Computed values

| compound | symmetry | system | theory | result |
|---|---|---|---|---|
| AlGa3O10Sr4 | Fmm2, No. 42 | keeping the Ca4AlGa3O10 lattice | HSE | calculated energy gap 4.44 eV |
| AlPdRhZn | P4mm, No. 99 | under 12 GPa | rSCAN | mean density of states in a window of roughly ±0.2 eV centred on E_F 0.269 states/eV per atom; average v_F 6.576 10⁵ m/s |